RhPt6Zn (P4/mmm) was studied in DFT-r2SCAN, where its magnetic polarization J equals 0.26 T and its Fermi-level spin polarization equals -10 %.

Within DFT-r2SCAN, SrRh2F11 (I4/mcm, No. 140) is found to have a magnetic polarization J of 0.16 T.

LaNiHf2N4 (Cmcm, No. 63) was studied in DFT-r2SCAN, where its magnetic polarization J equals 0.11 T and its Fermi-level spin polarization equals -60 %.

Within DFT-r2SCAN, Ni6RhGe (C2/m, No. 12) is found to have a magnetic polarization J of 0.48 T and a Fermi-level spin polarization of -59 %.

Within DFT-r2SCAN, CuAl6(PO4)4(OH)8·4H2O (P-1, No. 2) is found to have a magnetic polarization J of 0.025 T.

Fr2KZnF6 (Fm-3m, No. 225) was studied in DFT-r2SCAN, where its magnetic polarization J equals 0.062 T and its Fermi-level spin polarization equals -100 %.

EuAcCl4 (C2/c, No. 15) was studied in r²SCAN+rVV10, where its magnetic polarization J equals 0.48 T and its Fermi-level spin polarization equals 52 %.

Within DFT-r2SCAN, Ag3GeCl2F6 (C2/m, No. 12) is found to have a magnetic polarization J of 0.056 T and a Fermi-level spin polarization of -60 %.

Ca2La3Si3O13 (P6_3/m, No. 176) was studied in DFT-r2SCAN, where its magnetic polarization J equals 0.040 T.

Cs2PuCl5 (Pnma) was studied in r²SCAN+U, where its magnetic polarization J equals 0.20 T.

Within DFT-r2SCAN, Y4RhIr (C2/c, No. 15) is found to have a magnetic polarization J of 0.038 T and a Fermi-level spin polarization of 7 %.

MgCo4P12O36 (P1, No. 1) was studied in r²SCAN+U, where its magnetic polarization J equals 0.27 T and its Fermi-level spin polarization equals -100 %.